## o-hafnium dioxide (space group Pca21, No. 29), N–vacancy pair moving on the O sublattice, path: the lowest for long-range travel along one line, charge -1
r2SCAN meta-GGA results
remark: a change of spin could lower the barrier; a rival form or path lies close; not checked against measurements
minimum eigenvalue of ΔP_ij = P_ij(saddle) − ⟨P_ij(ground state)⟩, averaged over orientations, P being the elastic dipole tensor (positive for expansion): -4.2 eV
middle principal value of the elastic dipole difference between the transition state and the orientational average of the ground state, positive for expansion: 1.9 eV
ΔP_max, largest principal elastic dipole of the transition state after subtracting the orientation-averaged ground-state dipole (positive for dilatation of the crystal): 13.3 eV